{"compound": "indium on the hafnium site near the interface of a-HfO₂ on a-In₂O₃", "system": "site in the amorphous HfO₂ film, 2.2 Å off interface 1, CN = 6 (O)", "method": "r²SCAN", "remark": "one site in one model; a metastable level in HSE06; the same calculation in HSE06 missed its lab check", "thermodynamic transition level ε(0/-1) relative to the valence band maximum of amorphous In₂O₃ [eV]": 0.39}